Simulation summary

an optimally tuned hybrid (PBE-based) predicts that Ga3AlN4 in Pmn21 has a tuned share of exact exchange at short range of 24.0 % and a spread of the Wannier function that it's tuned on of 1.76 Å².

an optimally tuned hybrid (PBE-based) predicts that Ca2CdO3 in I4/mmm has a tuned share of exact exchange at short range of 26.6 % and a spread of the Wannier function that it's tuned on of 1.16 Å².

an optimally tuned hybrid (PBE-based) predicts that Na3AgPd2Te4 in Pmn21 has a tuned share of exact exchange at short range of 31.4 % and a spread of the Wannier function that it's tuned on of 3.21 Å².

an optimally tuned hybrid (PBE-based) predicts that LaBN2 in P-1 has a tuned share of exact exchange at short range of 18.3 % and a spread of the Wannier function that it's tuned on of 2.65 Å².

an optimally tuned hybrid (PBE-based) predicts that Tl2Hg2Cd4Te7 in Cm has a tuned share of exact exchange at short range of 27.7 % and a spread of the Wannier function that it's tuned on of 4.26 Å².